First-principles data

formula	case	functional	remark	result
hydroxylated α-cristobalite SiO$_2$(101) (single silanols, 4.9 OH/nm²)	N atom (in C9H16HfN2; bonded to 2 C and Hf; accepting an H bond from O) of the adsorbed product of the step O-Hf(C5H5)(NMe2)2* + H → O-Hf(C5H5)(NMe2)(NMeCH2)* + H2 (earlier: HfCp(NMe2)3 binds at O-H and loses NMe2 as HNMe2), coverage 0.61 per nm²	PBEsol ΔSCF on r2SCAN+rVV10 geometries	its lab check passed, but had no case like this; the product may have lower forms	N 1s XPS binding energy referred to the vacuum level of the surface before adsorption and calibrated to a single measured peak 403.68 eV
β-Si$_3$N$_4$ (0001) surface without adsorbates	N atom (bonded to 3 H, and to Si of the surface; donating 2 H bonds to N) of intact adsorbed NH3, coverage 0.67 per nm²	PBEsol ΔSCF on r2SCAN+rVV10 geometries	its lab check passed, but had no case like this; the surface is metastable, as it has a lower form	N 1s XPS binding energy referred to the vacuum level of the surface before adsorption and calibrated to a single measured peak 406.28 eV; N 1s chemical shift referenced to the substrate's own N 1s line 3.47 eV